{"formula": "HfZrO4", "sg": "Pc", "case": "Sr_{Hf}–Si_{Hf} pair, ordered alloy phase", "xc": "r²SCAN", "remark": "the host may rearrange around Si_Hf–Sr_Hf(0)", "E(0/2-) - E_VBM [eV]": 0.79}
{"formula": "Mg2OSe", "sg": "Pmmn", "case": "point defect F_{Se}", "xc": "HSE", "E(+/0) - E_VBM [eV]": 2.99, "E_CBM - E(+/0) [eV]": 0.58, "E(0/-) - E_VBM [eV]": 3.03, "E_CBM - E(0/-) [eV]": 0.54}
{"formula": "Sr3AlP3", "sg": "Cmce", "case": "O on P's site, site 8f at 0 0.21 0.4", "xc": "r²SCAN+rVV10 with HSE06 band edges", "remark": "further charges may be stable", "E(+/-) - E_VBM [eV]": 1.73, "E_CBM - E(+/-) [eV]": 0.07}
{"formula": "alpha-Sr3(PO4)2", "case": "point defect C_{O}, 6c site (0, 0, 0.33)", "xc": "DD-RSH-CAM", "remark": "further charges may be stable", "E(4+/+) - E_VBM [eV]": 3.67, "E_CBM - E(4+/+) [eV]": 5.91, "E(+/0) - E_VBM [eV]": 4.63, "E_CBM - E(+/0) [eV]": 4.95, "E(0/-) - E_VBM [eV]": 5.84, "E_CBM - E(0/-) [eV]": 3.73}